First-principles data

LAK + Boltzmann transport with a constant mean free path predicts that tetragonal B1 Ta2 (space group I4/mcm, no. 140) (r2SCAN structure) (remark: not checked against measurements; the lattice has imaginary phonons at 295 K in one or more functionals) has an orbital MR (B ⊥ I, Bλ = 100 T nm, three-axis average) of 1.2 %, an orbital MR (B ⊥ I, Bλ = 1000 T nm, three-axis average) of 31 %, a longitudinal orbital magnetoresistance Δρ/ρ at Bℓ = 100 T nm, averaged over three axes of 0.94 % and a longitudinal orbital magnetoresistance Δρ/ρ at Bℓ = 1000 T nm, averaged over three axes of 25 %.

LAK + Boltzmann transport with a constant mean free path predicts that tetragonal Ir5 Sn7 (space group I4mm, no. 107) (r2SCAN structure) (remark: not checked against measurements) has an orbital MR (B ⊥ I, Bλ = 100 T nm, three-axis average) of 0.72 %, an orbital MR (B ⊥ I, Bλ = 1000 T nm, three-axis average) of 14 %, a longitudinal orbital magnetoresistance Δρ/ρ at Bℓ = 100 T nm, averaged over three axes of 0.37 % and a longitudinal orbital magnetoresistance Δρ/ρ at Bℓ = 1000 T nm, averaged over three axes of 9.5 %.

HSE06 + Boltzmann transport with a constant mean free path predicts that hexagonal Bi5 La3 Mg1 (space group P63/mcm, no. 193) (r2SCAN structure) (remark: not checked against measurements; without dispersion, so weakly bound layers or chains may lie too far apart) has an orbital MR (B ⊥ I, Bλ = 100 T nm, three-axis average) of 6.3 %, an orbital MR (B ⊥ I, Bλ = 1000 T nm, three-axis average) of 92 %, a longitudinal orbital magnetoresistance Δρ/ρ at Bℓ = 100 T nm, averaged over three axes of 2.6 % and a longitudinal orbital magnetoresistance Δρ/ρ at Bℓ = 1000 T nm, averaged over three axes of 27 %.

LAK + Boltzmann transport with a constant mean free path predicts that orthorhombic Lu1 Zn2 (space group Imma, no. 74) (r2SCAN structure, axes a < b < c) (remark: not checked against measurements) has an orbital MR (B ⊥ I, Bλ = 100 T nm, three-axis average) of 0.96 %, an orbital MR (B ⊥ I, Bλ = 1000 T nm, three-axis average) of 26 %, a longitudinal orbital magnetoresistance Δρ/ρ at Bℓ = 100 T nm, averaged over three axes of 0.39 % and a longitudinal orbital magnetoresistance Δρ/ρ at Bℓ = 1000 T nm, averaged over three axes of 9.4 %.